| Crystal | Case | Method | Remark | Result |
|---|---|---|---|---|
| an isolated pair of neutral H and Cu atoms | lowest electronic state found, relative to the separate atoms | scalar-relativistic ωB97M-V | not checked against measurements | interaction energy ΔE_int at 0.6 Å 30.03 eV; interaction energy ΔE_int at 0.7 Å 16.05 eV; interaction energy ΔE_int at 0.8 Å 8.093 eV; interaction energy ΔE_int at 0.9 Å 3.354 eV; interaction energy ΔE_int at 1 Å 0.496 eV; interaction energy ΔE_int at 1.1 Å -1.205 eV |
| system of two uncharged Fe atoms in free space | pair energy minus the sum of the isolated-atom energies, lowest state found | scalar-relativistic MP2 | not checked against measurements; far from CCSD(T), as second order isn't enough | interaction energy ΔE_int at 1 Å 51.25 eV; interaction energy ΔE_int at 1.1 Å 24.37 eV; interaction energy ΔE_int at 1.2 Å 8.195 eV; interaction energy ΔE_int at 1.3 Å -1.804 eV; interaction energy ΔE_int at 1.4 Å -7.920 eV; interaction energy ΔE_int at 1.5 Å -7.279 eV |
| an isolated pair of neutral Cd and In atoms | lowest electronic state found, relative to the separate atoms | scalar-relativistic MP2 | not checked against measurements; less sure, as one determinant describes the pair poorly | interaction energy ΔE_int at 1.1 Å 179.6 eV |
| an isolated pair of neutral La and Hg atoms | lowest electronic state found, relative to the separate atoms | scalar-relativistic Hartree-Fock | not checked against measurements | interaction energy ΔE_int at 1.5 Å 48.36 eV; interaction energy ΔE_int at 1.6 Å 33.91 eV; interaction energy ΔE_int at 1.8 Å 17.33 eV; interaction energy ΔE_int at 2 Å 9.176 eV; interaction energy ΔE_int at 2.2 Å 4.894 eV; interaction energy ΔE_int at 2.4 Å 2.568 eV |
| an isolated pair of neutral Rb and Ir atoms | lowest electronic state found, relative to the separate atoms | scalar-relativistic MP2 | not checked against measurements; lacks spin-orbit coupling, which matters here | interaction energy ΔE_int at 1.8 Å 2.871 eV; interaction energy ΔE_int at 2 Å -0.012 eV; interaction energy ΔE_int at 2.2 Å -0.699 eV; interaction energy ΔE_int at 2.4 Å -1.368 eV |
| single gas-phase pair of neutral Pd and Hf atoms | pair energy minus the sum of the isolated-atom energies, lowest state found | scalar-relativistic Hartree-Fock | not checked against measurements | interaction energy ΔE_int at 0.8 Å 639.4 eV; interaction energy ΔE_int at 0.9 Å 376.9 eV; interaction energy ΔE_int at 1 Å 226.8 eV |
| single gas-phase pair of neutral He and Rh atoms | pair energy minus the sum of the isolated-atom energies, lowest state found | scalar-relativistic CCSD(T) | not checked against measurements | interaction energy ΔE_int at 2.4 Å 0.150 eV; interaction energy ΔE_int at 2.6 Å 0.095 eV; interaction energy ΔE_int at 2.8 Å 0.059 eV |
| an isolated pair of neutral Be and Si atoms | lowest electronic state found, relative to the separate atoms | scalar-relativistic r²SCAN | not checked against measurements | interaction energy ΔE_int at 1.2 Å 10.91 eV; interaction energy ΔE_int at 1.3 Å 7.136 eV; interaction energy ΔE_int at 1.4 Å 4.392 eV; interaction energy ΔE_int at 1.5 Å 2.159 eV; interaction energy ΔE_int at 1.6 Å 0.534 eV; interaction energy ΔE_int at 1.8 Å -1.221 eV |
| an isolated pair of neutral Cd and Au atoms | lowest electronic state found, relative to the separate atoms | scalar-relativistic LDA | not checked against measurements | interaction energy ΔE_int at 1.5 Å 34.54 eV; interaction energy ΔE_int at 1.6 Å 21.56 eV; interaction energy ΔE_int at 1.8 Å 7.486 eV; interaction energy ΔE_int at 2 Å 1.591 eV; interaction energy ΔE_int at 2.2 Å -0.698 eV; interaction energy ΔE_int at 2.4 Å -1.419 eV |
| single gas-phase pair of neutral F and Cl atoms | pair energy minus the sum of the isolated-atom energies, lowest state found | scalar-relativistic CCSD(T) | not checked against measurements | interaction energy ΔE_int at 0.8 Å 73.46 eV; interaction energy ΔE_int at 0.9 Å 39.74 eV; interaction energy ΔE_int at 1 Å 20.77 eV; interaction energy ΔE_int at 1.1 Å 9.969 eV; interaction energy ΔE_int at 1.2 Å 3.823 eV; interaction energy ΔE_int at 1.3 Å 0.387 eV |
| single gas-phase pair of neutral Ar and Ca atoms | pair energy minus the sum of the isolated-atom energies, lowest state found | scalar-relativistic MP2 | not checked against measurements | interaction energy ΔE_int at 0.2 Å 7098.8 eV; interaction energy ΔE_int at 0.25 Å 4565.4 eV; interaction energy ΔE_int at 0.3 Å 3074.9 eV; interaction energy ΔE_int at 0.35 Å 2109.4 eV; interaction energy ΔE_int at 0.4 Å 1500.2 eV; interaction energy ΔE_int at 0.45 Å 1104.3 eV |
| an isolated pair of neutral Co and Kr atoms | lowest electronic state found, relative to the separate atoms | scalar-relativistic PBE0 | not checked against measurements | interaction energy ΔE_int at 0.6 Å 877.8 eV; interaction energy ΔE_int at 0.7 Å 514.7 eV; interaction energy ΔE_int at 0.8 Å 299.8 eV; interaction energy ΔE_int at 0.9 Å 176.3 eV; interaction energy ΔE_int at 1 Å 108.4 eV; interaction energy ΔE_int at 1.1 Å 68.49 eV |
| single gas-phase pair of neutral Sc and Zr atoms | pair energy minus the sum of the isolated-atom energies, lowest state found | scalar-relativistic Hartree-Fock | not checked against measurements | interaction energy ΔE_int at 0.25 Å 8904.4 eV; interaction energy ΔE_int at 0.3 Å 5886.8 eV; interaction energy ΔE_int at 0.35 Å 4067.0 eV; interaction energy ΔE_int at 0.4 Å 2799.1 eV; interaction energy ΔE_int at 0.45 Å 1996.9 eV; interaction energy ΔE_int at 0.5 Å 1474.2 eV |
| single gas-phase pair of neutral Mn and Zr atoms | pair energy minus the sum of the isolated-atom energies, lowest state found | scalar-relativistic r²SCAN | not checked against measurements | interaction energy ΔE_int at 0.25 Å 10241.9 eV; interaction energy ΔE_int at 0.3 Å 6782.1 eV; interaction energy ΔE_int at 0.35 Å 4504.2 eV; interaction energy ΔE_int at 0.4 Å 3121.9 eV; interaction energy ΔE_int at 0.45 Å 2241.9 eV; interaction energy ΔE_int at 0.5 Å 1641.2 eV |
| single gas-phase pair of neutral As and Mo atoms | pair energy minus the sum of the isolated-atom energies, lowest state found | scalar-relativistic MP2 | not checked against measurements; less sure, as one determinant describes the pair poorly | interaction energy ΔE_int at 1.2 Å 67.01 eV |
| single gas-phase pair of neutral Be and Tc atoms | pair energy minus the sum of the isolated-atom energies, lowest state found | scalar-relativistic MP2 | not checked against measurements | interaction energy ΔE_int at 1.4 Å 4.130 eV; interaction energy ΔE_int at 1.5 Å 2.270 eV; interaction energy ΔE_int at 1.6 Å 1.172 eV; interaction energy ΔE_int at 1.8 Å 0.361 eV |
| single gas-phase pair of neutral Zr and Ta atoms | pair energy minus the sum of the isolated-atom energies, lowest state found | scalar-relativistic Hartree-Fock | not checked against measurements | interaction energy ΔE_int at 0.8 Å 595.6 eV; interaction energy ΔE_int at 0.9 Å 362.9 eV; interaction energy ΔE_int at 1 Å 224.0 eV |
| an isolated pair of neutral Si and Hg atoms | lowest electronic state found, relative to the separate atoms | scalar-relativistic LDA | not checked against measurements | interaction energy ΔE_int at 1.2 Å 52.71 eV; interaction energy ΔE_int at 1.3 Å 33.83 eV; interaction energy ΔE_int at 1.4 Å 21.64 eV; interaction energy ΔE_int at 1.5 Å 13.63 eV; interaction energy ΔE_int at 1.6 Å 8.311 eV; interaction energy ΔE_int at 1.8 Å 2.451 eV |
| single gas-phase pair of neutral Kr and Pd atoms | pair energy minus the sum of the isolated-atom energies, lowest state found | scalar-relativistic CCSD(T) | not checked against measurements | interaction energy ΔE_int at 1.6 Å 12.37 eV; interaction energy ΔE_int at 1.8 Å 4.562 eV; interaction energy ΔE_int at 2 Å 1.383 eV; interaction energy ΔE_int at 2.2 Å 0.210 eV; interaction energy ΔE_int at 2.4 Å -0.148 eV |
| single gas-phase pair of neutral Pd and La atoms | pair energy minus the sum of the isolated-atom energies, lowest state found | scalar-relativistic Hartree-Fock | not checked against measurements | interaction energy ΔE_int at 0.8 Å 702.9 eV; interaction energy ΔE_int at 0.9 Å 439.0 eV; interaction energy ΔE_int at 1 Å 271.5 eV; interaction energy ΔE_int at 1.1 Å 167.7 eV; interaction energy ΔE_int at 1.2 Å 104.2 eV; interaction energy ΔE_int at 1.3 Å 65.13 eV |
| single gas-phase pair of neutral Pd and Cd atoms | pair energy minus the sum of the isolated-atom energies, lowest state found | scalar-relativistic r²SCAN | not checked against measurements | interaction energy ΔE_int at 0.8 Å 603.0 eV; interaction energy ΔE_int at 0.9 Å 374.4 eV; interaction energy ΔE_int at 1 Å 241.0 eV; interaction energy ΔE_int at 1.1 Å 157.3 eV; interaction energy ΔE_int at 1.2 Å 103.0 eV; interaction energy ΔE_int at 1.3 Å 67.25 eV |
| an isolated pair of neutral Si and Rh atoms | lowest electronic state found, relative to the separate atoms | scalar-relativistic PBE0 | not checked against measurements | interaction energy ΔE_int at 0.2 Å 11299.5 eV; interaction energy ΔE_int at 0.25 Å 6923.3 eV; interaction energy ΔE_int at 0.3 Å 4550.9 eV; interaction energy ΔE_int at 0.35 Å 3169.2 eV; interaction energy ΔE_int at 0.4 Å 2255.2 eV; interaction energy ΔE_int at 0.45 Å 1612.0 eV |
| single gas-phase pair of neutral Mg and Cd atoms | pair energy minus the sum of the isolated-atom energies, lowest state found | scalar-relativistic ωB97M-V | not checked against measurements | interaction energy ΔE_int at 3 Å 0.098 eV |
| an isolated pair of neutral Br and Tl atoms | lowest electronic state found, relative to the separate atoms | scalar-relativistic r²SCAN | not checked against measurements; lacks spin-orbit coupling, which matters here | interaction energy ΔE_int at 1.1 Å 155.7 eV; interaction energy ΔE_int at 1.2 Å 100.6 eV; interaction energy ΔE_int at 1.3 Å 65.57 eV; interaction energy ΔE_int at 1.4 Å 42.74 eV; interaction energy ΔE_int at 1.5 Å 27.52 eV; interaction energy ΔE_int at 1.6 Å 17.21 eV |